At the r2SCAN+rVV10 level, cubic La3PI3 in I4_132 shows an intraband plasma frequency of 1.69 eV, a √⟨v_F²⟩ of 2.53 ×10⁵ m/s and a ρλ of 47.1 ×10⁻¹⁶ Ω m².
According to r2SCAN, Ca2Ni16In in R3m has an intraband plasma frequency of 3.09 eV, a √⟨v_F²⟩ of 2.08 ×10⁵ m/s, a ρλ of 16.1 ×10⁻¹⁶ Ω m², a lowest plasma frequency ωp of 2.89 eV, a ħω_p (max) of 3.18 eV and a resistivity × MFP along the best axis of 15.8 ×10⁻¹⁶ Ω m².
According to r2SCAN, monoclinic CuAu5Ga4 in C2/m has an intraband plasma frequency of 5.94 eV, a √⟨v_F²⟩ of 8.78 ×10⁵ m/s, a ρλ of 12.9 ×10⁻¹⁶ Ω m², a lowest plasma frequency ωp of 5.57 eV, a ħω_p (max) of 6.20 eV and a resistivity × MFP along the best axis of 11.5 ×10⁻¹⁶ Ω m².
At the r2SCAN level, triclinic Yb2CdO2(SO4) in P-1 shows an intraband plasma frequency of 0.25 eV, a √⟨v_F²⟩ of 0.19 ×10⁵ m/s, a ρλ of 168 ×10⁻¹⁶ Ω m², a lowest plasma frequency ωp of 0.16 eV, a ħω_p (max) of 0.37 eV and a resistivity × MFP along the best axis of 89.8 ×10⁻¹⁶ Ω m².
According to r2SCAN, monoclinic Ca2Ir2InSn3 in Cm has an intraband plasma frequency of 4.29 eV, a √⟨v_F²⟩ of 6.35 ×10⁵ m/s, a ρλ of 17.7 ×10⁻¹⁶ Ω m², a lowest plasma frequency ωp of 3.58 eV, a ħω_p (max) of 5.06 eV and a resistivity × MFP along the best axis of 13.2 ×10⁻¹⁶ Ω m².
At the r2SCAN level, rhombohedral Sc2Fe3Ga in R-3m shows an intraband plasma frequency of 2.24 eV, a √⟨v_F²⟩ of 2.12 ×10⁵ m/s, a ρλ of 21.8 ×10⁻¹⁶ Ω m², a lowest plasma frequency ωp of 2.00 eV, a ħω_p (max) of 2.66 eV and a resistivity × MFP along the best axis of 16.9 ×10⁻¹⁶ Ω m².
According to r2SCAN, rhombohedral Sr2ScNi9 in R-3m has an intraband plasma frequency of 2.90 eV, a √⟨v_F²⟩ of 2.72 ×10⁵ m/s, a ρλ of 17.6 ×10⁻¹⁶ Ω m², a lowest plasma frequency ωp of 2.21 eV, a ħω_p (max) of 3.19 eV and a resistivity × MFP along the best axis of 15.0 ×10⁻¹⁶ Ω m².
According to r2SCAN, tetragonal Ca4AgSn3 in P4/mmm has an intraband plasma frequency of 4.32 eV, a √⟨v_F²⟩ of 7.78 ×10⁵ m/s, a ρλ of 22.4 ×10⁻¹⁶ Ω m², a lowest plasma frequency ωp of 4.31 eV, a ħω_p (max) of 4.32 eV and a resistivity × MFP along the best axis of 22.4 ×10⁻¹⁶ Ω m².
At the r2SCAN level, triclinic Ti5Ta5Nb2 in P-1 shows an intraband plasma frequency of 4.07 eV, a √⟨v_F²⟩ of 2.72 ×10⁵ m/s, a ρλ of 8.85 ×10⁻¹⁶ Ω m², a lowest plasma frequency ωp of 3.64 eV, a ħω_p (max) of 4.40 eV and a resistivity × MFP along the best axis of 7.77 ×10⁻¹⁶ Ω m².
At the r2SCAN level, rhombohedral Pt2AuB in R-3m shows an intraband plasma frequency of 4.39 eV, a √⟨v_F²⟩ of 7.42 ×10⁵ m/s, a ρλ of 20.0 ×10⁻¹⁶ Ω m², a lowest plasma frequency ωp of 3.28 eV, a ħω_p (max) of 6.03 eV and a resistivity × MFP along the best axis of 11.1 ×10⁻¹⁶ Ω m².
According to r2SCAN, orthorhombic CrAu14Al in Amm2 has an intraband plasma frequency of 5.32 eV, a √⟨v_F²⟩ of 7.94 ×10⁵ m/s, a ρλ of 14.9 ×10⁻¹⁶ Ω m², a lowest plasma frequency ωp of 5.18 eV, a ħω_p (max) of 5.42 eV and a resistivity × MFP along the best axis of 14.5 ×10⁻¹⁶ Ω m².
According to r2SCAN, tetragonal ordered Pd7In0.5Ga0.5 in P4/mmm has an intraband plasma frequency of 4.58 eV, a √⟨v_F²⟩ of 3.45 ×10⁵ m/s, a ρλ of 9.67 ×10⁻¹⁶ Ω m², a lowest plasma frequency ωp of 4.30 eV, a ħω_p (max) of 4.72 eV and a resistivity × MFP along the best axis of 9.28 ×10⁻¹⁶ Ω m².
At the r2SCAN level, orthorhombic K2AcRhO5 in Immm shows an intraband plasma frequency of 1.51 eV, a √⟨v_F²⟩ of 3.15 ×10⁵ m/s, a ρλ of 69.9 ×10⁻¹⁶ Ω m², a lowest plasma frequency ωp of 0.09 eV, a ħω_p (max) of 2.60 eV and a resistivity × MFP along the best axis of 23.6 ×10⁻¹⁶ Ω m².
According to r2SCAN, tetragonal W2GaSi3 in P4mm has an intraband plasma frequency of 3.67 eV, a √⟨v_F²⟩ of 4.86 ×10⁵ m/s, a ρλ of 18.4 ×10⁻¹⁶ Ω m², a lowest plasma frequency ωp of 2.28 eV, a ħω_p (max) of 4.20 eV and a resistivity × MFP along the best axis of 14.3 ×10⁻¹⁶ Ω m².
According to r2SCAN, tetragonal NiPd3Zn12 in P4/mmm has an intraband plasma frequency of 8.15 eV, a √⟨v_F²⟩ of 11.0 ×10⁵ m/s, a ρλ of 8.29 ×10⁻¹⁶ Ω m², a lowest plasma frequency ωp of 7.96 eV, a ħω_p (max) of 8.25 eV and a resistivity × MFP along the best axis of 8.04 ×10⁻¹⁶ Ω m².
At the r2SCAN level, tetragonal NbPd15Sn4 in P4/mmm shows an intraband plasma frequency of 1.90 eV, a √⟨v_F²⟩ of 3.94 ×10⁵ m/s, a ρλ of 56.2 ×10⁻¹⁶ Ω m², a lowest plasma frequency ωp of 1.23 eV, a ħω_p (max) of 2.16 eV and a resistivity × MFP along the best axis of 43.1 ×10⁻¹⁶ Ω m².
According to r2SCAN, tetragonal BaZn4 in I4/mmm has an intraband plasma frequency of 4.92 eV, a √⟨v_F²⟩ of 5.96 ×10⁵ m/s, a ρλ of 13.7 ×10⁻¹⁶ Ω m², a lowest plasma frequency ωp of 4.38 eV, a ħω_p (max) of 5.17 eV and a resistivity × MFP along the best axis of 12.2 ×10⁻¹⁶ Ω m².
At the r2SCAN level, tetragonal Fr2TlF4 in I4/mmm shows an intraband plasma frequency of 2.16 eV, a √⟨v_F²⟩ of 5.19 ×10⁵ m/s, a ρλ of 55.5 ×10⁻¹⁶ Ω m², a lowest plasma frequency ωp of 0.32 eV, a ħω_p (max) of 2.64 eV and a resistivity × MFP along the best axis of 37.2 ×10⁻¹⁶ Ω m².
According to r2SCAN, orthorhombic TbFe6Sn6 in Cmcm has an intraband plasma frequency of 1.82 eV, a √⟨v_F²⟩ of 2.47 ×10⁵ m/s, a ρλ of 39.4 ×10⁻¹⁶ Ω m², a lowest plasma frequency ωp of 1.71 eV, a ħω_p (max) of 1.90 eV and a resistivity × MFP along the best axis of 38.2 ×10⁻¹⁶ Ω m².
At the r2SCAN level, tetragonal Sc3Pd2Al in P4/mmm shows an intraband plasma frequency of 4.59 eV, a √⟨v_F²⟩ of 4.57 ×10⁵ m/s, a ρλ of 12.2 ×10⁻¹⁶ Ω m², a lowest plasma frequency ωp of 3.38 eV, a ħω_p (max) of 5.09 eV and a resistivity × MFP along the best axis of 10.7 ×10⁻¹⁶ Ω m².
According to r2SCAN, cubic Mn11Si5 in Pm-3m has an intraband plasma frequency of 2.27 eV, a √⟨v_F²⟩ of 2.04 ×10⁵ m/s, a ρλ of 21.5 ×10⁻¹⁶ Ω m² and a transport spin polarization of 100 %.
At the r2SCAN level, cubic NbMnFeGa in F-43m shows an intraband plasma frequency of 2.86 eV, a √⟨v_F²⟩ of 3.96 ×10⁵ m/s, a ρλ of 27.2 ×10⁻¹⁶ Ω m² and a transport spin polarization of 90 %.
According to r2SCAN, tetragonal ScNi2Zn in I4/mmm has an intraband plasma frequency of 6.14 eV, a √⟨v_F²⟩ of 5.37 ×10⁵ m/s, a ρλ of 7.24 ×10⁻¹⁶ Ω m², a lowest plasma frequency ωp of 6.12 eV, a ħω_p (max) of 6.20 eV and a resistivity × MFP along the best axis of 7.22 ×10⁻¹⁶ Ω m².
At the r2SCAN level, rhombohedral LaMgPt2 in R-3m shows an intraband plasma frequency of 4.28 eV, a √⟨v_F²⟩ of 6.97 ×10⁵ m/s, a ρλ of 19.8 ×10⁻¹⁶ Ω m², a lowest plasma frequency ωp of 3.40 eV, a ħω_p (max) of 4.66 eV and a resistivity × MFP along the best axis of 16.9 ×10⁻¹⁶ Ω m².
According to r2SCAN, orthorhombic La6Ga2Si in Immm has an intraband plasma frequency of 1.48 eV, a √⟨v_F²⟩ of 1.76 ×10⁵ m/s, a ρλ of 43.3 ×10⁻¹⁶ Ω m², a lowest plasma frequency ωp of 1.37 eV, a ħω_p (max) of 1.59 eV and a resistivity × MFP along the best axis of 38.7 ×10⁻¹⁶ Ω m².
At the r2SCAN level, orthorhombic AuSnIrS3 in Cmcm shows an intraband plasma frequency of 1.47 eV, a √⟨v_F²⟩ of 2.43 ×10⁵ m/s, a ρλ of 63.8 ×10⁻¹⁶ Ω m², a lowest plasma frequency ωp of 1.05 eV, a ħω_p (max) of 2.04 eV and a resistivity × MFP along the best axis of 38.2 ×10⁻¹⁶ Ω m².
According to r2SCAN+rVV10, monoclinic Co3RhSe8 in C2/m has an intraband plasma frequency of 3.75 eV, a √⟨v_F²⟩ of 3.96 ×10⁵ m/s, a ρλ of 15.4 ×10⁻¹⁶ Ω m², a lowest plasma frequency ωp of 2.86 eV, a ħω_p (max) of 4.16 eV and a resistivity × MFP along the best axis of 12.6 ×10⁻¹⁶ Ω m².
At the r2SCAN+rVV10 level, hexagonal La5Bi3 in P6_3/mcm shows an intraband plasma frequency of 2.25 eV, a √⟨v_F²⟩ of 3.08 ×10⁵ m/s, a ρλ of 34.6 ×10⁻¹⁶ Ω m², a lowest plasma frequency ωp of 1.73 eV, a ħω_p (max) of 3.05 eV and a resistivity × MFP along the best axis of 20.4 ×10⁻¹⁶ Ω m².
According to r2SCAN, tetragonal Y2MgPt3Ge4 in P-4m2 has an intraband plasma frequency of 4.48 eV, a √⟨v_F²⟩ of 7.07 ×10⁵ m/s, a ρλ of 17.8 ×10⁻¹⁶ Ω m², a lowest plasma frequency ωp of 3.65 eV, a ħω_p (max) of 4.84 eV and a resistivity × MFP along the best axis of 15.9 ×10⁻¹⁶ Ω m².
According to r2SCAN+rVV10, monoclinic La6SiBi2Te3 in C2/m has an intraband plasma frequency of 3.08 eV, a √⟨v_F²⟩ of 5.77 ×10⁵ m/s, a ρλ of 30.6 ×10⁻¹⁶ Ω m², a lowest plasma frequency ωp of 2.94 eV, a ħω_p (max) of 3.24 eV and a resistivity × MFP along the best axis of 28.3 ×10⁻¹⁶ Ω m².
According to r2SCAN, tetragonal NbAuGa2 in P4/mmm has an intraband plasma frequency of 4.87 eV, a √⟨v_F²⟩ of 7.68 ×10⁵ m/s, a ρλ of 17.3 ×10⁻¹⁶ Ω m², a lowest plasma frequency ωp of 4.70 eV, a ħω_p (max) of 5.19 eV and a resistivity × MFP along the best axis of 14.8 ×10⁻¹⁶ Ω m².
According to r2SCAN, cubic ScAgAuIn in F-43m has an intraband plasma frequency of 4.99 eV, a √⟨v_F²⟩ of 6.89 ×10⁵ m/s and a ρλ of 14.3 ×10⁻¹⁶ Ω m².